First-principles data

Compound  Space group  System  Method  Remark  Surface energy [J/m²]
B₆La  Pm-3m  (110) facet, d_slab = 8.8 Å  LDA  doubtful: it includes the strain energy of another functional's geometry  3.2
CoAl2  P-3m1  (10-10) surface, 9.5 Å film  MACE-MPA-0 (machine-learned potential)  -  1.1